At the r2SCAN meta-GGA level, a neutral Ni-on-Al antisite in Al1 Ni4 U1 (F$\bar{4}$3m, no. 216) (24-atom cell, from the pure elements) shows an energy of formation of 0.13 eV. At the PET-OMAD-S (machine-learned potential) level, a neutral N interstitial in HfTa5N6 (P-3m1) (48-atom cell, from the pure elements) shows an energy of formation of 3.05 eV.